Calculated properties

| crystal | space group | theory | result |
|---|---|---|---|
| trigonal Cd1 S2 Zn1 | P3m1 | WC | volume per atom 21.9 Å3/atom |
| MgAl3B8 | Fmmm | r2SCAN meta-GGA | density of states within about 0.4 eV of the Fermi energy 0.095 states/eV per atom; ΔE relative to the Pmmm configuration 3.933 meV per atom |